DFT results

SiC (polytype 4H, dopant Al, dopant concentration 10^18.75/cm³, growth temp. 2200 °C, anion share 1) / our DFT code (r²SCAN) / log₁₀ of the hole density in cm⁻³ 18.03 / log10 of the compensating charge concentration in cm⁻³ 13.83 / supersaturation (μ − μ_sat) -1.60 eV
germanium alloyed with 40% silicon and grown at 750 °C with 10^20.3 gallium atoms per cubic centimeter / VASP (PBEsol) / log₁₀ of the hole density in cm⁻³ 20.30 / acceptor binding energy 0.0192 eV / log10 of the compensating charge concentration in cm⁻³ 12.08 / supersaturation (μ − μ_sat) -0.188 eV
ZnTe doped to 10^20.2 cm⁻³ with arsenic, grown at 1000 °C in 10^−1 bar of hydrogen with the anion chemical potential a fraction 0.23 of the way from the anion-poor to the anion-rich limit, and subsequently annealed at 500 °C / VASP (PBEsol with hybrid band edges) / log₁₀ of the hole density in cm⁻³ 20.02 / base-10 logarithm of the equilibrium solubility in cm⁻³ 19.56 / supersaturation (μ − μ_sat) 0.298 eV
BAs doped to 10^18.5 cm⁻³ with beryllium, grown at 900 °C in 10^−3 bar of hydrogen with the anion chemical potential a fraction 0.25 of the way from the anion-poor to the anion-rich limit, and subsequently annealed at 575 °C / our DFT code (r²SCAN) / log₁₀ of the hole density in cm⁻³ 18.40 / supersaturation (μ − μ_sat) -0.464 eV
MoS2-based alloy (WS2 fraction: 20%, dopant: Nb, doping level: 10^20.05/cm³, growth temp.: 1100 °C, anion share: 0.5) / VASP (PBEsol with hybrid band edges) / log₁₀ of the hole density in cm⁻³ 18.99 / acceptor binding energy 0.179 eV / base-10 logarithm of the equilibrium solubility in cm⁻³ 20.44 / supersaturation (μ − μ_sat) -0.315 eV
GaP:Zn ([Zn] = 10^17.24 cm⁻³, growth temperature 650 °C, anion share 0.5) / HSE (33% exact exchange) defect energies in mass action / log₁₀ of the hole density in cm⁻³ 17.20 / supersaturation (μ − μ_sat) -0.452 eV
Be-doped cubic BN (10^18.7 cm⁻³) grown at 1700 °C with an anion share of 1 / our DFT code (r²SCAN) / log₁₀ of the hole density in cm⁻³ 18.01 / supersaturation (μ − μ_sat) -0.854 eV
WSe2-based alloy (WS2 fraction: 20%, dopant: Nb, doping level: 10^20.7/cm³, growth temp.: 1100 °C, anion share: 0.65) / HSE06 defect energies with mass action / log₁₀ of the hole density in cm⁻³ 20.70 / supersaturation (μ − μ_sat) -0.171 eV